First-principles data

Task: estimate the ωB97M-V//ωB97X-D3(BJ) result for the gas-phase dissociative electron attachment e⁻ + AuF3 → AuF2 + F⁻ (remark: not checked against measurements).
Answer: thermochemical threshold at 0 K -1.60 eV

Q: What does HISS give for interstitial H near the HfO2/Si(001) interface (7.9 Å into the Si from interface 2, the lower (001) face of Si against HfO2, bonded to 2 Si at charge +1, bonded to 1 Si at charge -1) (remark: one site in one model; shallow levels aren't counted; its depth differs with its charge)?
A: The charge state of lowest formation energy with E_F at the silicon valence band edge is 1 e and the equilibrium charge state at E_F = E_C in Si is -1 e.